Simulation summary

1. Mg4InGa2 (space group P1): r2SCAN meta-GGA enthalpy of formation -0.08 eV/atom
2. Rb$_2$PaF$_7$ (rubidium protactinium fluoride) (space group C2/c): r2SCAN meta-GGA valence-band separation E$_{v1}$ − E$_{v2}$ 0.00 eV